DFT results

## ordered Ti$_{1.5}$Zr$_{0.5}$BiP [P3m1, no. 156], P3m1 ordering, 27% unlike pairs
r²SCAN results
N(E) within ~0.4 eV of E$_F$: 0.478 states/eV per atom

## In$_4$BPAs$_4$ [Imm2, no. 44]
SevenNet-0 (machine-learned potential) results
formation energy per atom: -0.04 eV per atom